{"compound": "rock-salt MgO", "system": "Ni_Mg, lowest-energy structure taken separately for each charge", "method": "HSE06", "remark": "not checked against measurements", "V_rel (q = 0) [Å3]": -0.6}
{"compound": "ZB GaAs", "system": "V_Ga-H_i pair, lowest-energy structure taken separately for each charge", "method": "r²SCAN", "remark": "the spin is unsure", "V_rel (q = 0) [Å3]": -6.1, "slope of the defect formation energy versus biaxial strain in the (001) plane (tensile positive) for charge state 0 [meV/%]": 32, "minimum ∂E_form/∂ε over orientations, uniaxial tension along [110] with lateral relaxation, charge state 0 [meV/%]": -1, "rate of change of the formation energy with uniaxial-stress tensile strain along [110], q = 0, highest value over orientations [meV/%]": 32}
{"compound": "alpha-Al2O3", "space_group": "R-3c", "system": "interstitial C, in its lowest form at each charge", "method": "HSE06", "remark": "a doubtful state; not checked against measurements", "relaxation volume in charge state -2 with the Fermi level at the valence band maximum [Å3]": 15.1, "charge-state -2 relaxation volume, Fermi level pinned to the conduction band edge [Å3]": -1.3, "formation energy shift per percent of tensile biaxial (001) strain, q = -2, at EF = EV [meV/%]": -651, "strain derivative of the defect formation energy for uniaxial stress along [100] (tensile strain positive), charge state -2, EF at the VBM, minimum over defect orientations [meV/%]": -253, "max. dE_f/dε over orientations (uniaxial stress ∥ [100], tensile ε > 0, q = -2, EF = E_VBM) [meV/%]": -209}
{"compound": "zircon-type HfSiO4", "system": "B_Si-Ti_Hf pair, lowest-energy structure taken separately for each charge", "method": "DD-r²SCAN", "remark": "not checked against measurements", "relaxation volume in charge state -1 with the Fermi level at the valence band maximum [Å3]": -11.4, "charge-state -1 relaxation volume, Fermi level pinned to the conduction band edge [Å3]": -15.3, "formation energy shift per percent of tensile biaxial (001) strain, q = -1, at EF = EV [meV/%]": 247, "strain derivative of the defect formation energy for uniaxial stress along [100] (tensile strain positive), charge state -1, EF at the VBM, minimum over defect orientations [meV/%]": 112, "max. dE_f/dε over orientations (uniaxial stress ∥ [100], tensile ε > 0, q = -1, EF = E_VBM) [meV/%]": 122}
{"compound": "hexagonal GaN", "system": "Si_Ga-V_Ga pair, lowest-energy structure taken separately for each charge", "method": "DD-r²SCAN", "remark": "the spin is unsure; not checked against measurements", "V_rel (q = 0) [Å3]": -2.5, "slope of the defect formation energy versus biaxial strain in the (001) plane (tensile positive) for charge state 0 [meV/%]": 38, "minimum ∂E_form/∂ε over orientations, uniaxial tension along [100] with lateral relaxation, charge state 0 [meV/%]": -18, "rate of change of the formation energy with uniaxial-stress tensile strain along [100], q = 0, highest value over orientations [meV/%]": 33}
{"compound": "cubic GaP", "system": "Zn_Ga-H_i pair, lowest-energy structure taken separately for each charge", "method": "DD-r²SCAN", "remark": "the pair may not be bound; not checked against measurements", "relaxation volume in charge state -2 with the Fermi level at the valence band maximum [Å3]": 3.0, "charge-state -2 relaxation volume, Fermi level pinned to the conduction band edge [Å3]": 8.8, "lowest (most negative or least positive) strain derivative of the formation energy among defect orientations, (001) biaxial tension, charge state -2, Fermi level at the valence band maximum [meV/%]": -22, "largest (most positive) strain derivative of the formation energy among defect orientations, (001) biaxial tension, charge state -2, Fermi level at the valence band maximum [meV/%]": -18, "strain derivative of the defect formation energy for uniaxial stress along [110] (tensile strain positive), charge state -2, EF at the VBM, minimum over defect orientations [meV/%]": -16, "max. dE_f/dε over orientations (uniaxial stress ∥ [110], tensile ε > 0, q = -2, EF = E_VBM) [meV/%]": -2}
{"compound": "4H-SiC", "space_group": "P63mc", "system": "C on Si's site next to S on C's site, in its lowest form at each charge", "method": "HSE06", "remark": "not checked against measurements", "relaxation volume in charge state +1 with the Fermi level at the valence band maximum [Å3]": 1.6, "charge-state +1 relaxation volume, Fermi level pinned to the conduction band edge [Å3]": 1.9, "formation energy shift per percent of tensile biaxial (001) strain, q = +1, at EF = EV [meV/%]": -134, "strain derivative of the defect formation energy for uniaxial stress along [100] (tensile strain positive), charge state +1, EF at the VBM, minimum over defect orientations [meV/%]": -97, "max. dE_f/dε over orientations (uniaxial stress ∥ [100], tensile ε > 0, q = +1, EF = E_VBM) [meV/%]": 35}
{"compound": "cubic BAs", "system": "Be_B-C_As pair, lowest-energy structure taken separately for each charge", "method": "HSE06", "remark": "not checked against measurements", "relaxation volume in charge state -1 with the Fermi level at the valence band maximum [Å3]": -10.5, "charge-state -1 relaxation volume, Fermi level pinned to the conduction band edge [Å3]": -9.4, "formation energy shift per percent of tensile biaxial (001) strain, q = -1, at EF = EV [meV/%]": 145, "strain derivative of the defect formation energy for uniaxial stress along [110] (tensile strain positive), charge state -1, EF at the VBM, minimum over defect orientations [meV/%]": 67, "max. dE_f/dε over orientations (uniaxial stress ∥ [110], tensile ε > 0, q = -1, EF = E_VBM) [meV/%]": 76}